HSE predicts that Bi₄AuRh₃Sr₂ (space group #115) has a calculated VBM–CBM gap of 0.00 eV.
r2SCAN+rVV10 shifted to the HSE06 gap gives C₂₈H₂₀N₂ (space group #2) a calculated excess of the optical onset over the energy gap of 0.06 eV, an optical absorption edge at 10 μm⁻¹ (direct transitions only) of 2.33 eV, a direct absorption coefficient at 589 nm of 0.00 per μm and a η_max of an ideal 0.5 μm thick solar cell (direct transitions only) of 10.4 %.